When Cr₃Sr₈N₈ in C2/m is calculated with r2SCAN, the shear modulus is 34.9 GPa, the Young's modulus is 88.3 GPa, the Poisson ratio is 0.27, the density is 4.39 g/cm³, the hydrostatic bulk modulus is 61.6 GPa and the universal anisotropy index is 0.15.

We ran r2SCAN on Y3Pd2Zn in P-3m1 and found that its shear modulus is 31.5 GPa, its Young's modulus is 84.1 GPa, its Poisson ratio is 0.34, its density is 6.92 g/cm³, its hydrostatic bulk modulus is 85.0 GPa and its universal anisotropy index is 0.00.

When Na2MgCl4 in Pbam is calculated with r2SCAN, the shear modulus is 14.8 GPa, the Young's modulus is 38.1 GPa, the Poisson ratio is 0.29, the density is 2.27 g/cm³, the hydrostatic bulk modulus is 29.9 GPa and the universal anisotropy index is 0.35.

We ran r2SCAN on SrRhIrAs2 in I-4m2 and found that its shear modulus is 34.6 GPa, its Young's modulus is 92.4 GPa, its Poisson ratio is 0.34, its density is 8.82 g/cm³, its hydrostatic bulk modulus is 87.6 GPa and its universal anisotropy index is 2.9.

When Au₂CoF₈ in C2/m is calculated with r2SCAN+U+rVV10, the shear modulus is 23.8 GPa, the Young's modulus is 64.5 GPa, the Poisson ratio is 0.35, the density is 7.11 g/cm³, the hydrostatic bulk modulus is 65.4 GPa and the universal anisotropy index is 4.8.

We ran r2SCAN+rVV10 on C₃H₁₄AgClN₆OS₃ in P1̄ and found that its shear modulus is 8.0 GPa, its Young's modulus is 20.8 GPa, its Poisson ratio is 0.30, its density is 2.06 g/cm³, its hydrostatic bulk modulus is 15.1 GPa and its universal anisotropy index is 2.0.

When SnPd₄Mg₃ in I4/mmm is calculated with r2SCAN, the shear modulus is 34.4 GPa, the Young's modulus is 93.6 GPa, the Poisson ratio is 0.36, the density is 7.88 g/cm³, the hydrostatic bulk modulus is 113 GPa and the universal anisotropy index is 4.4.

When La2CoSnO6 in P21/c is calculated with r2SCAN+U, the shear modulus is 63.6 GPa, the Young's modulus is 168 GPa, the Poisson ratio is 0.32, the density is 6.97 g/cm³, the hydrostatic bulk modulus is 156 GPa and the universal anisotropy index is 0.15.

We ran r2SCAN on GaNi₄Ca₄ in C2/m and found that its shear modulus is 28.7 GPa, its Young's modulus is 73.9 GPa, its Poisson ratio is 0.29, its density is 4.24 g/cm³, its hydrostatic bulk modulus is 56.5 GPa and its universal anisotropy index is 0.22.

When Mg2FeTaO6 in P21/m is calculated with r2SCAN+U, the shear modulus is 95.4 GPa, the Young's modulus is 244 GPa, the Poisson ratio is 0.28, the density is 6.11 g/cm³, the hydrostatic bulk modulus is 183 GPa and the universal anisotropy index is 0.13.

When ZrMnCuS₄ in Imma is calculated with r2SCAN, the shear modulus is 28.9 GPa, the Young's modulus is 77.6 GPa, the Poisson ratio is 0.34, the density is 4.17 g/cm³, the hydrostatic bulk modulus is 81.6 GPa and the universal anisotropy index is 1.1.

We ran r2SCAN on HfZrMnRh in P4mm and found that its shear modulus is 77.9 GPa, its Young's modulus is 204 GPa, its Poisson ratio is 0.31, its density is 10.7 g/cm³, its hydrostatic bulk modulus is 178 GPa and its universal anisotropy index is 0.30.